Calculated properties

With r²SCAN, we obtain for Nb2GaC (R3m) a shortest Nb–C distance of 2.18 angstrom and a shortest Nb–Ga distance of 2.82 angstrom.
Calculations on a randomly substituted solid solution of Cr₀.₅V₀.₅O₂ (Cmmm, #65) with r²SCAN+U (remark: The cell didn't keep the structure that is given, since the atoms of one kind of site moved 0.22 Å together, so its values are those of a distorted form) yield an enthalpy of formation of -2.32 eV atom⁻¹.
Calculations on S hopping between interstitial positions in zinc-blende BN (neutral) with r²SCAN yield a barrier to long-range migration in three dimensions of 4.78 eV.
Calculations on a monoclinic CoSr₂SbO₆(111) slab (C2/m, #12) (terminated by 2 O over O) with r²SCAN+U yield a sphere-integrated magnetic moment of the topmost cobalt atoms of 2.69 Bohr magnetons.
Calculations on the point defect F(O) in triclinic C₁₅H₁₀Cl₂O (P1̄, #2) with r²SCAN+rVV10 with HSE06 band edges yield an unpaired electron number in the q = +1 state of 0.00 and an unpaired electron number in the q = 0 state of 1.
With r²SCAN with HSE06 band edges, we obtain for the point defect Y(Sb) in double perovskite YBa₂SbO₆ (in the growth that favours it most) a formation energy (charge +1, Fermi level at VBM) of 3.22 eV, a formation energy (charge 0, Fermi level at VBM) of 3.19 eV, a formation energy (charge -1, Fermi level at VBM) of 4.15 eV and a formation energy (charge -2, Fermi level at VBM) of 5.32 eV.
Calculations on monoclinic VNiO₄ (C2/m, #12) with r²SCAN+U yield a cell volume per atom of 11.1 Å^3/atom.
With r²SCAN, we obtain for a monoclinic TiUBaO₆(001) slab (P2₁/c, #14) (terminated by O over O and U, from the bulk band edges) an electron affinity of 3.74 eV.
With HSE, we obtain for the point defect S(N) in monoclinic SrS₂C₂N₂ (C2/c, #15) a donor level (0/+) above E_v of 2.34 eV, a donor level (0/+) below E_c of 2.67 eV, an acceptor level (−/0) above E_v of 3.31 eV, an acceptor level (−/0) below E_c of 1.70 eV, a double acceptor level (2−/−) above E_v of 3.44 eV and a double acceptor level (2−/−) below E_c of 1.57 eV.
With r²SCAN+rVV10, we obtain for the (10-11) surface of NaHoSe2 (R-3m) (ending in half a plane of Na over Se) a Na surface-atom displacement along the outward normal, referenced to the slab center of -0.22 angstrom.
Calculations on a monoclinic Pt₂LaBa₃O₉(100) slab (C2/c, #15) (terminated by 2 O over O) with r²SCAN yield a work function of 4.71 eV.
With r²SCAN with HSE06 band edges, we obtain for the point defect Hᵢ in monoclinic BiSb₃O₉ (P2₁/m, #11) (remark: further charges may be stable) an unpaired electron number in the q = +1 state of 0.00 and an unpaired electron number in the q = 0 state of 1.
With r²SCAN with HSE06 band edges, we obtain for the point defect V(B) in monoclinic Tm₄O₇BCl (P2₁/c, #14) a zero-phonon line for hole capture in charge state -2 of 3.35 eV, a reorganisation energy λ for hole capture by a centre of charge -2 of 2.61 eV, a ⟨ħω⟩ (h⁺ capture, initial q = -2) of 14 meV, a Huang–Rhys factor (lower bound) for hole capture in the -2 charge state of 191.0 and a ΔE_b (classical, nonradiative hole capture, q = -2) of 0.05 eV.
Calculations on a tetragonal GaInZnSe₄(001) slab (I4̄, #82) (terminated by a half layer of In over 2 Se, from the bulk band edges) with r²SCAN+rVV10 yield a valence band maximum below the vacuum level of 5.72 eV.
Calculations on a tetragonal Cd₄HgO₅(100) slab (I4/m, #87) (terminated by HgO over CdO) with r²SCAN yield a work function of 5.08 eV.
Calculations on a stannite SnCdCu₂S₄(110) slab (terminated by Cu₂S₂ over CdSnS₂, from the bulk band edges) with r²SCAN yield an electron affinity of 5.42 eV.
With r²SCAN, we obtain for the (011) surface plane of pucherite (VBiO₄) (terminated by BiO (out of BiVO₂) over O, VO (out of BiVO₂) and O) a tensile surface stress τ averaged over in-plane directions of 0.3 N/m.
With r²SCAN with HSE06 band edges, we obtain for the point defect V(Si) in triclinic NaCa₂Si₃O₉H (P1̄, #2) (site 2i at 0.15 0.55 0.78, in the growth that favours it most) a ΔH_f (E_F = E_VBM + E_g/2) of 4.24 eV.
With HSE, we obtain for the point defect F(Te) in monoclinic ZnMg₂Te₃ (Cc, #9) (site 4a at 0.38 0.08 0.14) a transition level (−/+) above E_v of 1.95 eV and a transition level (−/+) below E_c of 0.98 eV.
With r²SCAN+U+rVV10, we obtain for the (100) surface of Cs3CoBr5 (I4/mcm) (ending in Cs over 2 Br) a surface energy γ of 0.21 J m⁻².
With r²SCAN+rVV10, we obtain for a monoclinic BiAsSe(001) slab (C2/m, #12) (terminated by Se over Bi) an E_cleav of 29.0 meV Å⁻² and a tensile surface stress τ averaged over in-plane directions of 0.1 N/m.
Calculations on a randomly substituted solid solution of Mn₀.₂₃₈Mg₁.₇₆₂Si (Fm3̄m, #225) with r²SCAN yield an average Mg–Si bond length of 2.73 angstrom and an average Mn–Si bond length of 2.67 angstrom.
With r²SCAN, we obtain for a rhombohedral NaAsF₆(101̄4) slab (terminated by F over F) an occupied surface-state energy relative to the VBM of 0.67 eV and a tensile surface stress τ averaged over in-plane directions of 0.2 N/m.
Calculations on the (100) surface of Ni2GeSi (P21/m) (ending in half a plane of Ni over Si) with r²SCAN yield a work function of 4.56 eV.